At the r2SCAN+rVV10 level, the reaction H* + H* → H2(g) (recombinative desorption) at neighbouring atoms of two dimers in one row (Ge-H and Ge-H) on 2×1 H/Ge(001) surface with one B atom dimerized with the first atom (no H on B, 2.56 nm² cell) shows a transition-state interatomic distance of the H–H bond made in the reaction of 0.96 Å, a transition-state interatomic distance of the Ge–H bond broken in the reaction, smaller of two values of 1.90 Å, a TS bond length of the longer of the two Ge–H bonds that are cleaved of 1.92 Å and a lower bound on the TS imaginary frequency of 399 1/cm.
At the ωB97M-V/SMD//B3LYP-D4 with 12 explicit outer waters level, the aqueous half-reaction [Ce(C3H3O4)(OH)(H2O)6]²⁺ + H2O + e⁻ ⇌ [Ce(C3H2O4)(H2O)8]⁺ (ligand, in any protonation state: malonate) (remark: the method's mean absolute error on like measurements is 0.19 V) shows a standard half-cell reduction potential versus SHE of 1.75 V.
According to r2SCAN+rVV10, the reaction Si-O + NH3 → Si-NH2 + H-O of one molecule with one Si-O bond in organosilicate glass (SiCOH) with CH2 as a quarter of its bridges (modelled as Si32C16O48H32) (at one 1.62 Å bond picked for a low transition state, with the attacked Si bonded to 4 O, and the leaving O to 2 Si at an angle of 135° to the bond, at the transition state) (remark: the glass is a bond-switching model) has an imag. freq. (rest of host fixed) of 302 1/cm, a distance between the attacked Si and the leaving O of 2.33 Å, a Si(attacked)–N(molecule) distance of 1.80 Å, a separation between the incoming molecule's N and the transferred H of 1.11 Å and a distance d(O–H) between the leaving and transferred atoms of 1.45 Å.
According to HSE06-D3(BJ)//r2SCAN+rVV10, the etch step (*O)SiF3 + COF2(g) → *OCOF + SiF4(g) (COF2 breaking the last Si-O back bond; once the site has reacted with 2 HF) on amorphous SiO2 with 4.1 OH per nm² (at the Si that starts bonded to F at 1.56, F at 1.57, F at 1.57 and O at 1.60 Å, whose 1.60 Å bond breaks, 1.45 nm² cell) (remark: r2SCAN+rVV10 missed its lab check on barriers; one patch of a glass that a learned potential made; one site of one small amorphous model; the surface is metastable, as it has a lower form) has an activation energy from the adsorbed state of 1.92 eV, a transition-state energy relative to the separated reactants of 1.52 eV, an E_a,rev (from adsorbed products) of 1.95 eV and an overall reaction barrier, taken as the greatest climb from any state to a later one on the energy profile including desorption of 1.92 eV.
At the PBEsol ΔSCF on r2SCAN+rVV10 geometries level, an O atom (in C5CrO5; bonded to C, and to Ru of the surface; one of 2 alike) of reacted Cr(CO)6 (split into C5CrO5 (on Ru) and CO (on Ru)) on Ru(0001), with a quarter layer of O in hcp hollows (2×2) (coverage 0.99 per nm²) (remark: its lab check passed, but had no case like this; other products may be lower) shows an O 1s core-electron binding energy (CEBE) from E_F on a scale anchored to one measured line of 531.40 eV.
According to r2SCAN, an In atom (bonded to 6 O; 3.89 Å from the defect) at interstitial H (charge -1; as a hydroxyl; nearest metals In at 2.5 Å, In at 2.5 Å, In at 2.6 Å, Zn at 2.9 Å and Ga at 3.1 Å) in amorphous InGaZnO4 (a-InGaZnO4) (remark: such values missed their lab check, which had only other elements; a learned potential made the glass; metals trap two of the electrons, and in HSE06 such forms are almost never as stable as charge +1; includes a lasting rearrangement of the glass) has a QCC C_Q for In-115 of -153 MHz and an electric field gradient asymmetry parameter of 0.76.
At the r2SCAN level, a Ga atom (neighbours O at 1.77, 1.87, 1.90 and 1.97 Å; nearest metal Ga at 2.65 Å; 4.18 Å from the defect) at an O vacancy (charge +1; the missing O was bonded to 2 In and 2 Ga; nearest metals Ga at 1.8 Å, In at 2.1 Å, In at 2.2 Å, Ga at 2.5 Å and Ga at 3.8 Å) in amorphous In-Ga oxide (In:Ga = 1:2) (remark: a learned potential made the glass; this form is never the stable one in HSE06) shows a spin-up minus spin-down s-electron count in the atomic PAW sphere of 0.003 electrons, a p contribution to the atom's net spin in its projector augmented-wave (PAW) sphere of 0.003 electrons and a spin-up minus spin-down d occupation in the atom's PAW sphere of 0.001 electrons.
According to r2SCAN+rVV10, wz-AlN with Zr and compensating vacancies on 12.5% and 4.17% of the cation lattice sites, respectively (stress-free, one quasi-random Al40Zr6N48 cell) (remark: this method missed its lab check) has an electromechanical coupling factor kt² of 14.5 %.